DFT results

Q: What does r2SCAN give for RuIr<sub>3</sub>Co<sub>2</sub> in P-1 (remark: not the ground state)?
A: The density of states within about 0.4 eV of the Fermi energy is 1.093 states/eV per atom, the near-E<sub>F</sub> spin polarization is -15.08 % and the maximum site-projected spin moment is 2.010 Bohr magnetons.

Task: estimate the optB86b-vdW result for Hf incorporated on the Y sublattice (Hf<sub>Y</sub>) in YNiAl<sub>5</sub> in P4/mmm (site fraction 1/4).
Answer: density of states within about 0.4 eV of the Fermi energy 0.333 states/eV per atom

Q: What does r2SCAN give for ruthenia(001) in C2/m (d<sub>slab</sub> = 10.8 Å)?
A: The WF is 5.6 eV.
In experiments on RuO2 (P42/mnm), the work function is 4.95 eV (uniformly oxidised above 600 C).

Q: What does r2SCAN give for Ba<sub>2</sub>LiAg<sub>3</sub>In<sub>2</sub>Ge<sub>2</sub> in Pmm2?
A: The mean interatomic distance between germanium and its 4 nearest neighbouring atoms is 2.716 Å.

Q: What does WC give for Sr<sub>2</sub>MgAg in Fm-3m?
A: The density of states within about 0.4 eV of the Fermi energy is 0.808 states/eV per atom.

Task: estimate the r2SCAN result for TiCrAs(10-10) in P-62m (d<sub>slab</sub> = 22.7 Å) (remark: doubtful).
Answer: net magnetic moment μ 0.6 μB per atom

Task: estimate the r2SCAN result for zinc orthosilicate(101) in I-42m (d<sub>slab</sub> = 12.1 Å).
Answer: surface formation energy 0.8 J/m²

Task: estimate the r²SCAN+SOC result for MgHg<sub>2</sub>SSe<sub>2</sub>(010) in Cmc2<sub>1</sub> (d<sub>slab</sub> = 10.9 Å) (remark: doubtful: it includes the strain energy of another functional's geometry).
Answer: surface formation energy 0.3 J/m²